Computed values

Task: estimate the rev-vdW-DF2 result for the dissociation of Cu(acac)2* into Cu(acac)* and acac* on the Cu(111) surface (acac: acetylacetonate).
Answer: length of the breaking Cu-O bond in the transition state 2.41 Å, magnitude of the imaginary frequency at the transition state in the rigid-slab approximation 49 cm-1, net Bader charge on the adsorbate in the activated complex -0.84 e and ΔE_ZPE‡ for the forward reaction 0.02 eV